Calculations on AlBa2FO3 [P4/nmm, tetragonal] with r²SCAN yield an occupation n_2p per F atom of 5.8 and a centre of gravity of the occupied F 2p states with respect to the top of the valence band of -4.49 eV.
With r²SCAN, we obtain for Ca3NbN3 [Cmcm] an energy spacing of the two uppermost valence bands of 0.00 eV.
Calculations on MgS3Sc2 [P-3m1, trigonal] with r²SCAN yield a modulus of elasticity in shear of 53.4 GPa, a Young's modulus of 135 GPa, a Poisson's ratio of 0.26, a density of 3.28 g cm⁻³, a hydrostatic bulk modulus of 95.1 GPa and an A^U of 0.64.
With r²SCAN, we obtain for GaRhZr [P6_3/mmc, hexagonal] a dNN(Rh–Ga) of 2.58 Å and a distance between nearest zirconium atoms of 2.86 Å.
With r²SCAN, we obtain for Au5SbSn4 [R-3m, rhombohedral] an absorption cross section per unit volume of a small sphere in water from 400 to 700 nm of 7.0 μm²/μm³ and an absorption cross section per unit volume of a small sphere in water from 700 to 1350 nm of 1.5 μm²/μm³.
Calculations on dicobalt boride [I4/mcm, tetragonal] with r²SCAN yield a compression modulus of 280 GPa.
Calculations on CaPt4Zn4 [P4_2/nmc, tetragonal] with r²SCAN yield an EFG Vzz (Ca) of 2.52 ×10²¹ V/m², a calcium electric field gradient (EFG) asymmetry parameter of 0.00, a magnitude of e²qQ/h at the Ca site of 2.49 MHz, a frequency of the uppermost Ca NQR line of 0.533 MHz, an EFG Vzz (Zn) of -8.46 ×10²¹ V/m² and a zinc electric field gradient (EFG) asymmetry parameter of 0.69.
Calculations on CaCu6Si2 [P4/mmm] with r²SCAN yield an elastic stiffness constant C11 of 211 GPa, an elastic stiffness constant C12 of 32.1 GPa, an elastic stiffness constant C13 of 98.5 GPa, an elastic stiffness constant C33 of 193 GPa, an elastic stiffness constant C44 of 80.2 GPa and an elastic stiffness constant C66 of 22.4 GPa.